r2SCAN+rVV10 run on film of cubic ScAl3(100) on cubic GaSb(100) finished: shortest distance across = 2.59 Å, interface dipole = -0.411 eV
r2SCAN+rVV10 with HSE06 band edges run on P4/mmm MnPd(110) on P31c Si3N4(10-10) (remark: this method failed a lab check: a barrier's change between two metals on one substrate) finished: electron barrier = 4.18 eV, hole barrier = 1.96 eV
r2SCAN+rVV10 with HSE06 band edges run on Ag(111) on ZrO2(100) (polar orthorhombic hafnia structure) finished: electron barrier = 1.22 eV
r2SCAN with HSE06 band edges run on SiO2 with a HfRh overlayer (remark: a learned potential made the glass; doubtful) finished: hole barrier = 5.17 eV
r2SCAN+rVV10 with HSE06 band edges run on tetragonal MgF2(101)/orthorhombic Mg2PN3(100) heterostructure finished: valence offset (film less substrate) = -4.54 eV, conduction offset (film less substrate) = -0.0580 eV
r2SCAN+rVV10 with HSE06 band edges run on tetragonal Ba2SnO4(001)/cubic Ag3PO4(100) heterostructure finished: valence offset (film less substrate) = -0.479 eV, conduction offset (film less substrate) = 2.17 eV
r2SCAN+rVV10 with HSE06 band edges run on tetragonal BaMoO4(101) with a monoclinic NbSb2(20-1) overlayer (remark: this method failed a lab check: a barrier's change between two metals on one substrate) finished: electron barrier = 2.91 eV, hole barrier = 2.61 eV
r2SCAN+rVV10 with HSE06 band edges run on hexagonal PbI2(0001) [4H polytype]/rhombohedral CaGa2As2(10-14) heterostructure finished: valence offset (film less substrate) = -3.28 eV, conduction offset (film less substrate) = -1.49 eV